Computed values

Task: estimate the r²SCAN+SOC result for Al$_{3}$AuRu$_{2}$ (P4/mmm, tetragonal).
Answer: calculated bandgap 0.00 eV

Q: What does HSE12 give for SnGe$_{2}$C$_{4}$Si (I$\bar{4}$, tetragonal)?
A: The optical transition energy (median) is 7.419 eV.

Task: estimate the vdW-DF2 result for RuPt2CuAl2 (P-4m2).
Answer: density of states within about 0.4 eV of the Fermi energy 0.713 states/eV per atom

Task: estimate the DFT-HSE06 result for Al4BN4P (Cm).
Answer: calculated bandgap 0.00 eV

Q: What does SG4 give for a (010)-oriented ZnRu$_{6}$V$_{5}$ surface (Cmmm, orthorhombic) (slab thickness = 12.6 Å)?
A: The calculated bandgap is 0.00 eV.

Q: What does r²SCAN+rVV10 give for Fe substituting for Co in SrCo2Al9 (P6/mmm) (1 in 4)?
A: The density of states within about 0.4 eV of the Fermi energy is 0.260 states/eV per atom.

Q: What does HISS give for $\mathrm{Br_{I}}$ in a sheet of cadmium(II) iodide (1 out of 24)?
A: The ionization potential (IP) is 7.37 eV.

Task: estimate the DFT-PBEsol result for InHgTlCl$_{6}$ (P312, trigonal).
Answer: single-crystal elastic constant C33 17.35 GPa, single-crystal elastic constant C44 7.84 GPa, ν (Hill average) 0.364, longitudinal wave velocity of the polycrystalline aggregate 2.458 km s⁻¹, v$_{t}$ (polycrystal) 1.135 km s⁻¹ and Debye characteristic temperature from elastic data 122.7 K